With HSE06 on r²SCAN+rVV10 geometries, we obtain for germanium-doped Hf0.5Zr0.5O2, antipolar orthorhombic phase (Pbca), dopant concentration 6.25% of cation sites (film constrained in plane to the (111) net of the polar phase, biaxially strained by +3%, own lowest-energy orientation, alloy modeled by one Hf15Zr15Ge2O64 SQS) (remark: not checked against measurements) a ΔE relative to the m-phase film of 81.9 meV per formula unit.